First-principles data

hexagonal Ru₂Pt (P6₃/mmc, hexagonal), keeping the Ru₂Ni lattice / PBEsol / mean NN distance 2.517 Å / average nearest-neighbor distance at the 12-coordinate Pt site 2.629 Å
hexagonal HfMo₂N₃ (P6̄m2, hexagonal), ε_biax = -1.2% in the (0001) plane / PET-MAD-S 1.6 (machine-learned potential) / strain energy per atom 4.422 meV atom⁻¹ / mean in-plane stress (negative in compression) -5.700 GPa
MgCoO2 (Cm), +1% biaxial strain in the (100) plane / PBE / lattice parameter a 5.595 Å / cell parameter along the b axis 3.307 Å / cell length c 5.206 Å / density 3.973 g/cm3 / mean NN distance 1.960 Å / shortest bond length from Co to its first coordination sphere 1.953 Å
orthorhombic SnSi₃O₈ (Pmmm, orthorhombic) / r2SCAN / relative energy vs. Immm ordering 48.48 meV atom⁻¹
Hf₃ZrSe₄Te₄, two-dimensional structure / r2SCAN (remark: doubtful: so small a gap may close between the k-points) / calculated energy band gap 0.06 eV
monoclinic Ge₆Sn₂Se₇Te (Pm, monoclinic) / mBJ / calculated direct band gap 0.564 eV
SrZn2As2 (P-3m1) / WC (remark: doubtful: it includes the strain energy of another functional's geometry) / enthalpy of formation -0.66 eV/atom
L10 PdZn (P4/mmm), -2% uniaxial strain along [100] / PW91 / near-Fermi-level density of states (DOS, window half-width ≈ 0.2 eV) 0.215 states/eV per atom / mean Fermi speed 11.33 10⁵ m/s / strain energy per atom 4.182 meV atom⁻¹ / uniaxial normal stress (compression negative) -3.829 GPa
wurtzite SiGe (P6₃mc, hexagonal) / PBE / cell volume per atom 22.1 Å³/atom
monoclinic In₂Ag₃Sn₂ (C2/m, monoclinic) / AM05 / cell volume per atom 21.5 Å³/atom
beta-Sn / vdW-DF-cx (remark: without LO-TO splitting) / highest optical phonon frequency at Γ 131 1/cm [experiment: highest zone-centre phonon 126.6 cm⁻¹ (β-Sn, Γ5 mode, zero-pressure value of fit to pressure data, Raman spectroscopy)]
trigonal HfZrVO₆ (P3m1, trigonal) / BLYP (remark: doubtful: it includes the strain energy of another functional's geometry) / enthalpy of formation -3.06 eV/atom
cubic CsRbPtI₆ (F4̄3m, cubic) / MACE-MPA-0 (machine-learned potential) / cell volume per atom 44.5 Å³/atom
MoReTe4 (P-6m2) / rev-vdW-DF2 / near-Fermi-level density of states (DOS, window half-width ≈ 0.2 eV) 0.645 states/eV per atom
orthorhombic Cs₂MnSnTe₄ (Fddd, orthorhombic), uniaxial strain ε = +1.2% along [010] / BLYP / electron band mass 0.31 m_0
hexagonal RbBr (P6₃/mmc, hexagonal) / GW (G0W0 from PBE) / calculated direct band gap 6.704 eV [experiment: RbBr (Fm-3m): band gap 7.7 eV (single crystal)]